Calculated properties

When ZrPt2Se5Te (Cm, monoclinic) is calculated with r2SCANh, the computed band gap is 1.00 eV.
We ran MACE-MPA-0 (machine-learned potential) on V2Fe3Pt3 (Pmmm, orthorhombic) and found that its volume is 13.4 Å3/atom.
When Hf2MoCd (P4/mmm) (on the lattice of Hf2MoIn) is calculated with DFT-r2SCAN, the average nearest-neighbour interatomic distance is 2.911 angstrom and the mean Cd-site bond distance (CN = 14) is 3.212 angstrom.
When VMnIrRh (Pmmm, orthorhombic) ((001) in-plane biaxial strain of +4.5%, no out-of-plane cell relaxation) is calculated with PET-OMat-S (machine-learned potential), the E_strain is 76.48 meV atom⁻¹ and the ⟨σ_∥⟩ (tension positive) is 19.15 GPa.
We ran BLYP on Ni2AuSn4 (R-3m) and found that its electronic DOS in a window of about ±0.2 eV centered on the Fermi energy is 0.382 states/eV per atom.
When TaGe2 (I4/mmm, tetragonal) is calculated with DFT-HSE06, the electronic DOS in a window of about ±0.2 eV centered on the Fermi energy is 0.223 states/eV per atom, the average v_F is 9.738 10⁵ m/s, the isotropic shear modulus μ (Hill approximation) is 140.6 GPa, the modulus of elasticity (Hill average) is 329.3 GPa, the total energy with respect to the P6222 structure is 57.96 meV atom⁻¹ and the polycrystalline Poisson's ratio ν (Hill average) is 0.171.
When CSe2 (P4_2/mnm, tetragonal) is calculated with HSE06+D3, the volume is 35.7 Å3/atom.
We ran rMS-RPBEl on HfZr3Mo2Si4 (Amm2, orthorhombic) (-2% (001) biaxial strain) and found that its computed band gap is 0.00 eV.
When Au8Sn3 (C2/m) is calculated with DFT (LDA), the electronic DOS in a window of about ±0.4 eV centered on the Fermi energy is 0.328 states/eV per atom.
We ran TASK on SrLu2HfO6 (R-3, rhombohedral) and found that its hole effective mass m_h* harmonically averaged over directions is 3.549 m0.
We ran DFT-r2SCAN on Cu8SnGe (P422, tetragonal) (uniaxial strain ε = +0.5% along [110]) and found that its electronic DOS in a window of about ±0.2 eV centered on the Fermi energy is 0.235 states/eV per atom, its E_strain is 0.080 meV atom⁻¹ and its uniaxial stress (tension positive) is 0.543 GPa.
When Co2In3Ni2 (R3m) is calculated with SevenNet-l3i5 (machine-learned potential), the minimum optical phonon frequency ω_min at the Γ point (imaginary modes negative) is 34.77 cm-1.
We ran DFT-r2SCAN on Na2BaNb2O7 (I4/mmm, tetragonal) and found that its hole effective mass m_h* harmonically averaged over directions is 1.894 m0.
When RbHg2ScTe4 (I222, orthorhombic) (shear strain of +0.75% between the [010] and [100] directions) is calculated with HLE16, the computed band gap is 1.50 eV.
We ran DD-RSH-CAM on α-cristobalite SiO2 (P41212) (+3% shear strain between [001] and [110]) and found that its computed band gap is 10.80 eV. Measurements on unstrained SiO2 (hexagonal, P3121) find a band gap of 8.9 eV (direct).
When Ni2AgIn2 (P3m1, trigonal) is calculated with r2SCAN+rVV10, the electronic DOS in a window of about ±0.2 eV centered on the Fermi energy is 0.553 states/eV per atom.
When Tl2ZnF4 (I4/mmm, tetragonal) (-2% (001) biaxial strain) is calculated with PET-MAD-S 1.6 (machine-learned potential), the volume is 16.4 Å3/atom.
When C8H6O4 (P-1, triclinic) (at p = 1 GPa) is calculated with r2SCAN+D3(BJ), the largest C–ligand distance in the first coordination shell is 1.457 angstrom.
We ran DFT (LDA) on NaAg2ScCl6 (R3, rhombohedral) and found that its computed smallest direct gap is 2.530 eV.
When Rb2TlBr3 (Immm, orthorhombic) is calculated with DFT (LDA) (remark: doubtful: it includes the strain energy of another functional's geometry), the E_form is -1.64 eV per atom.
We ran DFT-r2SCAN on Ti3NbC2N2 (R-3m, rhombohedral) (at p = 9 GPa) and found that its electronic DOS in a window of about ±0.2 eV centered on the Fermi energy is 0.351 states/eV per atom.
When TaV2N3 (R32, rhombohedral) is calculated with optB88-vdW, the electronic DOS in a window of about ±0.2 eV centered on the Fermi energy is 0.119 states/eV per atom.
We ran DFT (LDA) on Li2CuCl3 (I4/mmm, tetragonal) and found that its hole effective mass m_h* harmonically averaged over directions is 0.895 m0.
When BaMnCO3F2 (P6_3/m, hexagonal) (spin-paired calculation) is calculated with DFT-HSE06, the computed band gap is 0.00 eV.